Simulation summary

At the PBEsol on rescaled r²SCAN geometries level, a free-standing 0.94 nm diameter [100] nanowire of Al3Zr in I4/mmm (D023 structure, 16 atoms per repeat, as Al12Zr4) (remark: its moments gain little, and may vanish with more k-points) shows a density of states at the Fermi level of 1.07 states/(eV atom). At the PBEsol + non-self-consistent spin-orbit coupling on rescaled r²SCAN geometries level, a free-standing wire, 0.98 nm across and running along [21̄1̄0], of Al₃Pt₂ in P3̄m1 (20 atoms per repeat, as Al12Pt8) (remark: partly reconstructed from the ideal cut) shows a density of states at the Fermi level of 0.512 states/(eV atom). At the RPBE on rescaled r²SCAN geometries level, a free-standing wire, 1.83 nm across and running along [110], of AlRu in Pm3̄m (84 atoms per repeat, as Al42Ru42) (remark: functionals differ widely on its moments) shows a density of states at the Fermi level of 0.890 states/(eV atom). According to LDA on PBEsol geometries, randomly placed Cu atoms on Ir sites in Ir in Fm-3m (12.0 per 100 lattice sites) has a density of states at the Fermi level of 0.95 states/(eV atom).